* AgH3NBr in P21/m, no. 11, (010) face, t_film = 8.9 Å: r2SCAN+D3(BJ)-ATM ionisation energy 5.4 eV
* Sn2Pb3SeTe4 in I4/mmm, no. 139, (110) face, t_film = 9.5 Å: optB88-vdW ionisation energy 4.6 eV
* Hg3MgSeTe3 in R3m, no. 160, (11-20) face, t_film = 9.1 Å: HSE06 hybrid DFT ionisation energy 5.7 eV
* BaSe2S in P-421m, no. 113, (100) face, t_film = 3.5 Å: HSE03 ionisation energy 4.6 eV
* PdBa2Se in R-3m, no. 166, (11-20) face, t_film = 6.8 Å: r2SCAN meta-GGA ionisation energy 3.1 eV
* cobaltite (cobalt arsenic sulfide), (010) face, t_film = 11.0 Å: r2SCAN meta-GGA ionisation energy 5.1 eV
* KLaS2 (potassium lanthanum sulfide) in R-3m, no. 166, (11-20) face, t_film = 8.5 Å: r2SCAN+D3(BJ)-ATM ionisation energy 4.6 eV
* Al3BNP3 in Cm, no. 8, (010) face, t_film = 8.7 Å: r2SCAN+D4 ionisation energy 5.4 eV
* NbVO4 in I41/a, no. 88, (001) face, t_film = 12.6 Å: r2SCAN meta-GGA ionisation energy 5.0 eV
* RbBeCl3 in Cmc21, (010) surface, 20.6 Å film: HSE12s ionisation energy 7.8 eV
* In2TeS, neutral vacancy on the Te sublattice in a sheet, supercell of 36 atoms: rev-vdW-DF2 (remark: doubtful) ionisation energy 5.8 eV
* RhKTe2 in P-3m1, no. 164, (10-10) face, t_film = 10.6 Å: r2SCAN+D3(BJ) ionisation energy 4.2 eV
* Al2O3 (aluminium oxide) in P63/mmc, no. 194, (10-10) face, t_film = 7.8 Å: sX-LDA ionisation energy 7.6 eV
* InKS in Cmcm, no. 63, (001) face, t_film = 6.0 Å: TM ionisation energy 3.9 eV
* Cs2SnCl2I2 in I4/mmm, (100) surface, 11.1 Å film: DFT (PBEsol) ionisation energy 5.0 eV
* Cu2BaTe2 in Pnma, no. 62, (010) face, t_film = 8.8 Å: r2SCAN meta-GGA ionisation energy 3.9 eV
* CdO (cadmium(II) oxide), (10-10) film, t ≈ 13 Å, outermost O atoms replaced with S: TASK ionisation energy 5.6 eV
* PdBaO3 in C2/m, no. 12, (010) face, t_film = 8.4 Å: DFT (PBEsol) ionisation energy 4.9 eV
* Ga3N2P in P3m1, (11-20) surface, 10.2 Å film: HSE06 hybrid DFT ionisation energy 5.0 eV
* MoZrO4 in I41/amd, no. 141, (110) face, t_film = 8.8 Å: DFT-LDA (remark: doubtful) ionisation energy 3.9 eV
* cristobalite-type germanium oxide in P41212, no. 92, (100) face, t_film = 7.5 Å: DFT (PBEsol) ionisation energy 7.6 eV
* NiCdF4 in Cmmm, no. 65, (010) face, t_film = 10.4 Å: DFT (PBEsol) ionisation energy 6.2 eV
* TiHf3Se8 in P2/m, no. 10, sheet, 2-layer-thick film: HSE06+D3 ionisation energy 5.9 eV
* ZrTi2Sn2Se10 in C2/m, sheet, 2 layers: r2SCAN+D3(BJ) ionisation energy 5.9 eV
* CdHgZnSe3 in Cm, (010) surface, 6.3 Å film: HSE06 hybrid DFT ionisation energy 6.1 eV
* Ca2SrBaSb2O in I4mm, no. 107, (100) face, t_film = 4.8 Å: HISS ionisation energy 2.7 eV
* Sb6S4Te5 in C2/m, no. 12, sheet, layer count 1: rVV10 ionisation energy 5.6 eV
* In2PSb in I-42d, no. 122, (110) face, t_film = 4.4 Å: HISS ionisation energy 5.7 eV
* HfNa2I6 in R-3, no. 148, sheet, 3-layer-thick film: r2SCAN+D3(BJ) ionisation energy 6.7 eV
* ZrHfS4, sheet: DFT (PBEsol) ionisation energy 6.3 eV
* SnFrAs in P63mc, no. 186, (10-10) face, t_film = 3.7 Å: HISS+SOC ionisation energy 3.9 eV
* Ga2GeTe in I-42d, (110) surface, 16.8 Å film: vdW-DF2 ionisation energy 4.8 eV